Computed values

Within N12, the ordered Rb0.8K0.2I (0 0 1) surface (space group I4/mmm, No. 139) (18.1 Å film) (remark: doubtful: it includes the strain energy of another functional's geometry) is found to have a surface energy per unit area of 0.04 J m⁻².

Na2Tl6TeBr7 (space group Imm2, No. 44) (close pair) was studied in HSE, where its computed largest spacing between adjacent energy levels near the Fermi level equals 1.135 eV and its computed energy of the lowest unoccupied state relative to the highest occupied state equals 1.135 eV.

the NiAs-type IrSn (1 1 0) surface (space group P6_3/mmc, No. 194) (10.4 Å film) was studied in PBEsol+SOC, where its vacuum work function equals 4.47 eV.

Within HSE, InGa2P3 (space group P-4m2, No. 115) is found to have a computed largest spacing between adjacent energy levels near the Fermi level of 2.052 eV and a computed energy of the lowest unoccupied state relative to the highest occupied state of 2.052 eV.

Within GGA-PBEsol, the Ru4CuAl5 (1 0 1) surface (space group P4/mmm, No. 123) (11.8 Å film) is found to have a vacuum work function of 3.99 eV.

the ZrTa2WC4 (1 0 0) surface (space group I-4m2, No. 119) (11.2 Å film) was studied in HSE, where its computed band gap Eg equals 0.00 eV.

Mg3Ni2O6 (space group I4/mmm) was studied in GGA-PBEsol, where its computed band gap Eg equals 0.00 eV.

TaWN2 (space group P3m1) was studied in r²SCAN, where its E_form equals -0.46 eV/atom.

the Mg3HfAu4 (1 1 0) surface (space group P4/mmm, No. 123) (4.6 Å film) was studied in r²SCAN (remark: doubtful), where its density of electronic states g(E) within roughly 0.2 eV on either side of the Fermi level equals 0.670 states/eV per atom.

the MoRh3Zn2 (1 0 1) surface (space group P4/mmm, No. 123) (10.9 Å film) was studied in WC, where its density of electronic states g(E) within roughly 0.2 eV on either side of the Fermi level equals 0.737 states/eV per atom.

A (1 1 0) slab of tetratantalum hafnium pentacarbide (HfTa4C5) (space group I4/m, No. 87) (10.0 Å film) was studied in r²SCAN, where its computed band gap Eg equals 0.00 eV.

Within HSE12, Sc2HfP2 (space group P4/mbm, No. 127) is found to have a density of electronic states g(E) within roughly 0.2 eV on either side of the Fermi level of 0.546 states/eV per atom.